1. BN* + * → B* + N* on Ru(0001), with * a surface site: RPBE//rev-vdW-DF2 forward barrier Ea,fwd, referenced to the adsorbed reactant 1.08 eV
2. reaction Hf(Cp)* → Hf(cyclo[CCHCHCHCH])* + H* on Si-terminated HfSi(210) (axes b < c < a): harmonic transition-state theory on rev-vdW-DF2 (remark: this method missed its lab check on barriers) log10(kf/s⁻¹) at 200 °C 3.8, log10(kf/s⁻¹) at 300 °C 5.4, log10(kf/s⁻¹) at 400 °C 6.4, log10 of the reverse rate coefficient in s⁻¹ per surface site at 300 °C, for unit coverages of the reacting species 7.6
3. gaseous Hf(OB(OSiH3)2)(MeCp)(CH3)2: ωB97X-D3(BJ) permanent dipole moment 2.42 D
4. gas-phase reaction ScCl2(OH) → ScCl2 + OH: r2SCAN-D4//PBE0-D3(BJ) (remark: not checked against measurements) ΔH_diss(298 K) of the bond 527.2 kJ mol⁻¹